Compound; Case; Theory; Remark; Length of the hydrogen bond accepted from oxygen, measured between H and the acceptor [Å]; Height relative to the topmost heavy atom of the surface before adsorption [Å]
surface-hydroxylated (0001) α-Al₂O₃ (areal density of bridging OH = 15.3 nm⁻²); "Cl atom (in Cl3Hf; bonded to Hf; accepting an H bond from O; Cl-Hf 2.44 Å) of the adsorbed product of the step O-H* + HfCl4 → O-HfCl3* + HCl, surface coverage 0.73 nm⁻²"; r2SCAN+rVV10; the product may have lower forms; 2.32; 2.7
silanol-terminated SiO₂ (α-cristobalite, (101) face) with 4.9 single ≡Si–OH sites per nm²; "Cl atom (bonded to Hf; accepting an H bond from O; Cl-Hf 2.41 Å; one of 2 alike) of intact adsorbed HfCl4, surface coverage 0.61 nm⁻²"; r2SCAN+rVV10; -; 2.54; 0.9